First-principles data

Crystal; Symmetry; Case; Theory; E_form [eV per atom]
PdCaH2; #123; -; r2SCAN+rVV10; -0.61
AlCoCu2O4; #10; -; r2SCAN; -1.70
V2Th3N6; #139; -; r2SCAN; -1.65
ScLiAs; #62; spin-paired calculation; r2SCAN; -1.07
MgNaBO3; #12; -; r2SCAN; -2.62
Ti2O3(OH)2·2H2O; #8; -; r2SCAN+rVV10; -1.94
CaOs2Si2; I4/mmm; -; r2SCAN+rVV10; -0.57
KMn4As3; R-3m; -; r2SCAN+rVV10; -0.51
RuTiH; #123; -; r2SCAN; -0.44
SnMg4CsSb2; #123; -; r2SCAN; -0.49
NaBiTi2O6; Pc; -; r2SCAN; -2.65
Rb2GeTe2S; #12; -; r2SCAN+rVV10; -0.87